First-principles data

rVV10 run on WMo3S2Te6 (space group Imm2), selenium at the tellurium position (next to 3 Mo), 1 in 12 finished: theoretical largest gap near E_F = 0.441 eV, theoretical E_LUMO − E_HOMO = 0.441 eV
r2SCAN+SOC run on BaPt2Al2 (space group P4/nmm), (100) surface, 8.9 Å film finished: E_vac − E_F = 3.31 eV
PBEsol run on SrCa11 (space group P4/mmm), yttrium at the calcium position (site 3 of 5), 1 in 22 finished: substitution energy = 0.52 eV
HSE03 run on RuAl2 (space group Fddd), (010) surface, 8.0 Å film finished: E_vac − E_F = 4.90 eV
r2SCAN run on Ca4Sb2N (100) surface (space group I4/mmm), 11.8 Å film finished: density of states within about 0.2 eV of the Fermi energy = 0.564 states/eV per atom
PET-OMat-S (machine-learned potential) run on RhAl6Ge2 (space group P-62m) finished: atomic volume = 16.8 Å^3/atom
PBEsol run on Cu2PS4 (space group I-42m), arsenic at the phosphorus position, 1 in 8 finished: substitution energy = 0.97 eV
PBEsol run on Ta4CoSi (space group P4/mcc) finished: atomic volume = 15.6 Å^3/atom
PBEsol+SOC run on SrPuO4 (space group R-3m), (11-20) surface, 5.8 Å film (remark: doubtful) finished: E_vac − E_F = 3.96 eV
r2SCAN run on Y2Cu2Ga (110) surface (space group Cmmm), 3.9 Å film finished: E_surf = 1.44 J/m2
LDA run on Pu4BiSb3 (space group Pm-3m) finished: atomic volume = 28.7 Å^3/atom
PBEsol run on Pb5CdSe3Te3 (space group Pmm2), neutral tellurium on the lead site (site 1 of 5), 24-atom cell (remark: doubtful) finished: total spin magnetic moment of the cell = 0.296 μB, largest local spin magnetic moment μ_spin = 0.094 μB
r2SCAN+rVV10 run on CsPb2Cl5 (space group Immm) finished: formation energy = -1.69 eV atom⁻¹
BEEF-vdW run on Pd6AuIn8 (10-11) surface (space group R-3), 12.5 Å film finished: density of states within about 0.2 eV of the Fermi energy = 0.472 states/eV per atom
HISS run on Nb2TiMoC4 (100) surface (space group I-4m2), 8.8 Å film finished: theoretical energy gap = 0.00 eV
r2SCAN run on Ba2MgPd4In3 (space group P-4m2), neutral magnesium on the palladium site (site 1 of 3), 30-atom cell, from the pure elements finished: formation energy = 1.15 eV
PBEsol run on La3Pd2Si2N3 (space group I4/mmm) finished: C33 = 312.9 GPa, C44 = 68.41 GPa, Poisson's ratio ν_H in the Hill approximation = 0.309, longitudinal acoustic velocity (polycrystalline average) = 5.602 km s⁻¹, v_t (polycrystal) = 2.942 km s⁻¹, θ_D^el = 383.0 K
r2SCAN run on AuSn5Sb4 (space group I4/mmm), (100) surface, 6.4 Å film finished: average nearest-neighbour interatomic distance = 2.934 angstrom, slab thickness between the outermost nuclei = 4.412 angstrom, shortest interatomic distance d_min = 2.740 angstrom
HSE06 run on InGaZnO4 (space group R3m), thallium at the zinc position, 1 in 4 (remark: doubtful: it includes the strain energy of another functional's geometry) finished: substitution energy = 3.46 eV
PET-OMat-S (machine-learned potential) run on Ag4Zn5 (space group I4/mmm) finished: C44 = 35.31 GPa, Poisson's ratio ν_H in the Hill approximation = 0.405, longitudinal acoustic velocity (polycrystalline average) = 3.520 km s⁻¹, v_t (polycrystal) = 1.406 km s⁻¹, θ_D^el = 187.9 K
DSH run on KNa2Au3C6 (space group C2/m) finished: theoretical energy gap = 3.08 eV
HSE06 run on Ge3Si8C (space group P3m1), arsenic at the silicon position (site 5 of 8), 1 in 32 finished: theoretical E_LUMO − E_HOMO = 0.000 eV
mTASK run on TiNbCN (space group P-6m2), P substituting for C (next to 5 Nb), 16.7% P finished: density of states within about 0.4 eV of the Fermi energy = 0.420 states/eV per atom
HSE06+D3(BJ) run on HfSnSe2Te2 (space group P-3m1), tantalum at the hafnium position, 1 in 4 finished: density of states within about 0.4 eV of the Fermi energy = 0.181 states/eV per atom